{"compound": "initially bare Si(100), with buckled dimers (p(2×2)), then modified (added F: 10.2 per nm²)", "system": "recoil ejection of F from the surface, kick along the outward normal to the F atom, which has 1 F-Si bond to the surface and is outermost, 1.18 nm² cell at 0 K", "method": "HSE06 on r2SCAN geometries", "remark": "the same calculation in r2SCAN missed its lab check on differences between elements' cohesive energies", "unrelaxed removal energy of neutral F (all atoms fixed) [eV]": 5.59}
{"compound": "gaseous Ru(CO)3(OH2)", "system": "name: aquatricarbonylruthenium", "method": "ωB97M-V//ωB97X-D3(BJ)", "ΔE for cation relaxation from the neutral equilibrium structure [eV]": -0.97, "anion relaxation energy, E(relaxed) − E(at neutral geometry), for an anion in loosely bound fragments [eV]": -0.62}
{"compound": "bare W(110) surface", "system": "HfCl4 adsorbed on a full inhibitor layer of 1-hexene (bound by BuCHCH2 → C6H11* + ½ H2; 3.4 per nm²), at a gas pressure of 10 Pa, in a 1.48 nm² simulation cell", "method": "transition-state theory on rev-vdW-DF2//r2SCAN+rVV10", "remark": "not checked against measurements; with estimated vibrations", "log10(θ) at adsorption-desorption equilibrium for the intact molecule, 250 °C, reactions ignored": -9.1}
{"compound": "La,Ge-codoped polar orthorhombic (Pca2_1) Hf0.5Zr0.5O2 with La on 6.25% and Ge on 3.12% of the cation sites and compensating vacancies on 1.56% of the O sites", "system": "unstressed, disorder represented by a single Zr15Hf14La2GeO63 quasirandom cell", "method": "DFT-LDA", "remark": "not checked against measurements", "ε∞ (mean)": 5.25}
{"compound": "gas-phase reaction CH3CH2OH + SiH(NH2)3 → H2 + Si(NH2)3(OCH2CH3)", "system": "second reactant: a molecular model of a hydride on nitride; surface modeled: silicon nitride", "method": "transition-state theory with Eckart tunneling on ωB97M-V//ωB97X-D3(BJ)", "remark": "not checked against measurements", "log₁₀ reaction probability per collision (100 °C, high-pressure limit)": -20.1, "log₁₀ reaction probability per collision (200 °C, high-pressure limit)": -17.2, "log₁₀ reaction probability per collision (300 °C, high-pressure limit)": -15.3, "log₁₀ reaction probability per collision (400 °C, high-pressure limit)": -13.9}
{"compound": "the product complex of the gas-phase ligand exchange TiF4 + SiH(CH3)3 → TiHF3 + SiF(CH3)3", "system": "singlet", "method": "ωB97X-D3(BJ)", "r(Si–F) for the bond made in the reaction [Å]": 1.67, "Mayer bond order for the silicon–fluorine bond established in the course of the reaction": 0.81}
{"compound": "splitting of CH3NC(CH2)NCH* into co-products CH3NCCH2* and HCN* on the (10-11) face of ruthenium", "method": "RPBE//rev-vdW-DF2", "remark": "not checked against measurements", "ΔrE for separately adsorbed species [eV]": -0.98}
{"compound": "reactant complex for the gas-phase reaction of SiCl3(CH2CH2CH3) with SiF(OH)(OSiH3)2 to give SiCl2(CH2CH2CH3)(OSiF(OSiH3)2) and HCl", "system": "singlet; second reactant: a molecular model of a silanol beside a fluoride; surface modeled: silica", "method": "ωB97X-D3(BJ)", "r(H–Cl) for the bond made in the reaction [Å]": 2.64, "Mayer bond order for the hydrogen–chlorine bond established in the course of the reaction": 0.03}